Simulation summary

zinc-blende CdS in F-43m, no. 216, substitutional Re impurity at the Cd site / DD-RSH-CAM / distance between Re and its nearest neighbor S in the 0 charge state 2.50 Å / Δr(Re) from the lattice site, q = 0 0.03 Å
amorphous InGaZnO4 (cooled at 270 K/ps), Zn atom (bonded to 4 O; 2.65 Å from the defect) at interstitial H (charge -1; as a hydroxyl; nearest metals In at 2.4 Å, In at 2.6 Å, Zn at 2.6 Å, Zn at 2.8 Å and Ga at 2.9 Å) / LAK on r²SCAN geometries (remark: such values missed their lab check; a learned potential made the glass; it may ionize in a larger cell; metals trap two of the electrons, and in HSE06 such forms are almost never as stable as charge +1; includes a lasting rearrangement of the glass; the sign means little, as η is near 1) / ⁶⁷Zn C_Q -25.4 MHz
(110)-oriented silicon in which every top surface atom carries one H atom, etch step (*Si)(*SiH)2SiBr + HBr(g) → (*SiH)2SiBr2 + *SiH (HBr breaking the Si-Si back bond), computational cell spanning 1.25 nm² in the surface plane / r²SCAN+rVV10 / Si-Br distance at the transition state (a bond that the reaction forms) 2.48 Å / Si-H distance at the transition state (a bond that the reaction forms) 2.20 Å / bromine–hydrogen separation in the transition state for the bond that breaks 1.50 Å / scissile Si–Si bond length in the transition-state geometry 2.93 Å / lower limit of the transition-state imaginary vibrational frequency 535 cm^-1
O vacancy holding one H in amorphous Sn-Zn oxide (Sn:Zn = 1:1), n-type limit (EF at the CBM), references ½O2 and ½H2 / HSE (remark: a learned potential made the glass; not checked against measurements; some of its traps are shallow in r2SCAN, and may ionise in a larger cell) / formation energy standard deviation among defect sites, charge -1 0.48 eV
adsorbed Si2Cl6 on Si-terminated CoSi2(111) carrying 5.4 pre-adsorbed Co per nm², 1.12 nm² of surface per periodic cell / rev-vdW-DF2 / smallest bond length between Cl of the adsorbate and Co of the surface 2.34 Å / largest Cl-Si bond length inside the adsorbate 2.10 Å / Si–Si bond distance in the adsorbate 2.36 Å
clean In0.5Ga0.5As(110) slab, O atom (bonded to O, and to Ga of the surface) of intact adsorbed O3, adsorbate coverage of 0.69 per nm² / r²SCAN+rVV10 (remark: the alloy is an ordered stand-in; at best metastable, as a reacted form is lower) / interatomic distance between bonded O atoms 1.43 Å / O–Ga(surf) bond length 1.91 Å / height along the surface normal, measured from the adsorbate-free slab's topmost heavy atom 0.8 Å
m-ZrO2, substitutional C impurity at the O site, O site with 4 Zr ligands, mean bond length 2.21 Å, net spin moment 0 μB when the charge is 0 and 1 μB when it is -1, metastable geometry at charge 0 / DD-r²SCAN + one-dimensional multiphonon theory with HSE06 coupling (remark: one charge is never the lowest (negative U); a lower electronic state was found; the carrier changes its orbital on the way; one vibration describes it poorly; from an extrapolated curve; such values missed their lab check badly, and real capture can be far faster) / direct NMP electron capture cross section, 300 K, charge state 0 5e-16 cm²
GaN(10-10) fully covered with Ga–NH2 and N–H groups (one adsorbate per top-layer Ga or N), band of the N-H stretch of weakly hydrogen-bonded NH bonded to three Ga (one mode per cell) at the reacting site after the step N-H* + SiMe3(NMe2) → N-SiMe3* + HNMe2, cell covering 1.0 square nanometres / r²SCAN+rVV10 (remark: not checked against measurements; the product may have lower forms) / integrated IR absorption intensity per cell, polarised along the surface normal 4.1 km/mol